ScNb4C4N in I4/mmm, tetragonal was studied in PBEsol, where its B_0 equals 296 GPa. BaSnS3 in Pnma, orthorhombic was studied in r2SCAN, where its ρ_calc equals 4.70 g cm⁻³, its ΔE vs. competing phases equals 3 meV/atom and its atomization energy per atom equals 4.16 eV per atom. In the lab, BaSnS3 (monoclinic) shows a density of 4.14 g/cm³ (experimental). Within r2SCAN, Ag10Pb3S2F4 in I4/mmm is found to have a total magnetic moment per atom of 0.00 μB/atom. Within HSE06, on the structure from r²SCAN+U, AlCrV2O8 in P-1, triclinic is found to have an ion-clamped dielectric constant of 4.97. Within a learned potential, at 300 K with vibrations, on a structure that the potential relaxed and DFT didn't, Fe2Co7Al2B8 in Immm, orthorhombic is found to have a mean atomic volume at T = 300 K from a machine-learned force field with lattice vibrations of 8.58 Å3/atom. Within r²SCAN's bands fitted to HSE06's (with spin-orbit coupling), As2S3 in P6_3, hexagonal (temperature: 600, bands: hse06, doping: 21) is found to have a band gap E_g used in the calculation (HSE06 including spin–orbit interaction, overlap counted as negative) of 2.16 eV. Within r2SCAN, Ag3SnGe4P6 in Fmm2, orthorhombic is found to have a B_0 of 72 GPa. Within r2SCAN, Cs6TlGaSb4 in P-1 is found to have a modulus of rigidity of 4 GPa and an E of 11 GPa.